Simulation summary

According to r²SCAN+rVV10, Fm-3m Ir(111) on Fm-3m Ag(111), fit 3 has a work of separation of 3.09 J/m², a shortest distance across of 2.65 Å and a contact potential of 1.06 eV. At the r²SCAN+rVV10 with HSE06 band edges level, a film of CuSe2(001) on hexagonal GaN(10-10), fit 2 (remark: this method failed a lab check: a barrier's change between two metals on one substrate) shows an electron barrier of 1.33 eV and a hole barrier of 1.87 eV. According to HSE06+SOC, the interface of GaAsSb (Sb fraction 0.4375) with Al0.75Ga0.25As0.625Sb0.375, (001) orientation, at the in-plane lattice constant of AlAs0.75Sb0.25 has an electron barrier from the first layer into the second of 0.335 eV, a hole barrier from the first layer into the second of 0.376 eV, a calculated first layer's gap of 0.796 eV and a calculated second layer's gap of 1.51 eV. According to r²SCAN+rVV10, the ScF3(110)/LiF(100) interface, fit 2 has a work of separation of 0.422 J/m², a shortest distance across of 1.84 Å and an interface dipole of 3.72 eV. According to r2SCAN meta-GGA, the (112) facet of NbW9 in P4/mmm has a work function of 4.4 eV. At the r²SCAN+rVV10 with HSE06 band edges level, RbHoS2(11-20) deposited on Bi2O2Se(101) (remark: 4f levels left out) shows a valence offset (film less substrate) of 0.242 eV and a conduction offset (film less substrate) of 2.45 eV. According to dielectric-dependent PBE0, 4H-SiC with a Si0.6Zr0.4O1.22N0.52 overlayer (remark: a learned potential made the glass) has a calculated insulator gap of 5.31 eV. At the HSE06+SOC level, the interface of InGaAs (In fraction 0.625) with AlAsSb (Sb fraction 0.375), (001) orientation, at the in-plane lattice constant of In0.375Al0.625As shows an electron barrier from the first layer into the second of 0.872 eV, a hole barrier from the first layer into the second of 0.126 eV, a calculated first layer's gap of 0.557 eV and a calculated second layer's gap of 1.55 eV. According to r²SCAN+rVV10, the HgIn(11-20)/SrS(100) interface (remark: this method failed a lab check: work of separation) has a work of separation of 0.589 J/m². At the r²SCAN+rVV10 level, the SrS(100)/hexagonal CdSe(10-10) interface shows a work of separation of 0.459 J/m², a shortest distance across of 2.64 Å and an interface dipole of -1.86 eV. According to HSE06+SOC, In0.6875Ga0.3125As/GaAs0.75Sb0.25 on In0.25Ga0.75As(001) has an electron barrier from the first layer into the second of 0.458 eV, a hole barrier from the first layer into the second of -0.0983 eV, a calculated first layer's gap of 0.505 eV and a calculated second layer's gap of 0.865 eV. According to r²SCAN+rVV10 with HSE06 band edges, NaCl(100) deposited on SiS2(010) has a valence offset (film less substrate) of -0.562 eV and a conduction offset (film less substrate) of 2.25 eV. At the r²SCAN+rVV10 level, the LuPd(100)/LiBr(100) interface (remark: this method failed a lab check: work of separation) shows a work of separation of 0.533 J/m². According to r²SCAN+rVV10, CaGaGeN3 in Cc (partner: Ag(001)) has a work of adhesion to Ag(001) by r2SCAN+rVV10 of 1.32 J/m², a wetting ratio with Ag(001) by r2SCAN+rVV10 of 0.52 and an energy of the interface with Ag(001) by r2SCAN+rVV10 of 1.63 J/m². At the r²SCAN+rVV10 level, the Ni2Si(100)/Li3As(10-10) interface, fit 3 (remark: this method failed a lab check: work of separation) shows a work of separation of 1.64 J/m². At the r2SCAN meta-GGA level, Zr3AlO in Pm-3m shows a volume of 17 Å³/atom. At the r²SCAN+rVV10 level, P42/ncm AuI(001) on Pbam PbZrO3(001) shows a work of separation of 0.388 J/m², a shortest distance across of 3.09 Å and an interface dipole of -0.0570 eV. According to r²SCAN+rVV10, the ZnO(10-10)/TaON(100) interface has a work of separation of 1.03 J/m², a shortest distance across of 1.89 Å and an interface dipole of -0.455 eV. According to r²SCAN+rVV10, the cubic ZnS(110)/TmOI(001) interface, fit 2 has a work of separation of 0.187 J/m², a shortest distance across of 3.78 Å and an interface dipole of 0.0805 eV. According to r²SCAN+rVV10, the AlSb(110)/ZnTe(110) interface has a work of separation of 1.18 J/m², a shortest distance across of 2.59 Å and an interface dipole of 0.109 eV. According to r²SCAN+rVV10, P3121 BeF2(10-10) on I4/mcm AgAuF4(101) has a work of separation of 0.639 J/m², a shortest distance across of 1.60 Å and an interface dipole of 0.508 eV. According to HSE06+SOC, In0.1875Ga0.8125As0.25Sb0.75/Al0.75Ga0.25Sb on GaSb(001) has an electron barrier from the first layer into the second of 0.793 eV, a hole barrier from the first layer into the second of 0.244 eV, a calculated first layer's gap of 0.313 eV and a calculated second layer's gap of 1.35 eV. According to r²SCAN+rVV10 with HSE06 band edges, SrS(100) deposited on GaSb(100) has a valence offset (film less substrate) of -2.58 eV and a conduction offset (film less substrate) of 0.221 eV. According to r²SCAN+rVV10, the LaOCl(001)/ZnAl2O4(100) interface has a shortest distance across of 2.40 Å and an interface dipole of -0.635 eV. According to r²SCAN+rVV10, the CaF2(111)/GaSe(0001) (P6_3/mmc) interface, fit 2 has a work of separation of 0.205 J/m², a shortest distance across of 3.09 Å and an interface dipole of 0.154 eV. According to r2SCAN meta-GGA, the (010) facet of TiRu6Si5 in Cmmm has a work function of 4.9 eV. At the r2SCAN meta-GGA level, CaPdO3 in Pnma shows a formation energy of -1.7 eV/atom. At the r2SCAN meta-GGA level, Li2ZnBe3B2O8 in P-4 shows a volume of 8 Å³/atom. At the r²SCAN+rVV10 level, the cubic CuI(100)/CuGaO2(01-12) interface shows a work of separation of 0.459 J/m², a shortest distance across of 2.03 Å and an interface dipole of 1.06 eV. At the r²SCAN+rVV10 level, In3ClF2 in R3 shows a formation energy of -1.5 eV/atom. At the r²SCAN+rVV10 level, the cubic La2O3(110)/ZnSe(110) interface shows a work of separation of 1.21 J/m², a shortest distance across of 1.93 Å and an interface dipole of -2.79 eV. According to r²SCAN+rVV10 with HSE06 band edges, SrO(100) deposited on Te(10-10), fit 2 has a valence offset (film less substrate) of -1.42 eV and a conduction offset (film less substrate) of 2.95 eV.